Calculated properties

Formula, Case, Method, Remark, Result
Mn3 adsorbed on single-layer 1T-PtSe₂, most stable of the structures adsorbed flat, r2SCAN+rVV10, "a lower structure may have been missed; the flat form may be barely stable, or a saddle; the flat form isn't level", "minimum Mn-Mn interatomic distance in the cluster 2.62 Å; d_min(Se_surf) 2.50 Å; net atomic charge summed over the cluster, Bader method 1.58 e; Hirshfeld net spin population N↑ − N↓ of the cluster 5.0 μB; adhesion energy from a single-point free-cluster reference at the supported geometry (positive if bound) 3.31 eV"
Mn_2 on single-layer MoTe₂, most stable of the structures adsorbed flat, r2SCAN+rVV10, an atom lies within the surface; its magnetic state differs between methods; the flat form isn't level, "minimum Mn-Mn interatomic distance in the cluster 2.57 Å; d_min(Mo_surf) 2.46 Å; net atomic charge summed over the cluster, Bader method 0.98 e; Hirshfeld net spin population N↑ − N↓ of the cluster 0.6 μB; adhesion energy from a single-point free-cluster reference at the supported geometry (positive if bound) 2.77 eV"
a 5-atom Mn cluster on bare β-Si3N4(0001), lowest flat-lying form, r2SCAN+rVV10, "the surface is metastable, as it has a lower form", "minimum Mn-Mn interatomic distance in the cluster 2.73 Å; d_min(N_surf) 1.94 Å; net atomic charge summed over the cluster, Bader method 3.83 e; Hirshfeld net spin population N↑ − N↓ of the cluster 4.7 μB; adhesion energy from a single-point free-cluster reference at the supported geometry (positive if bound) 16.60 eV"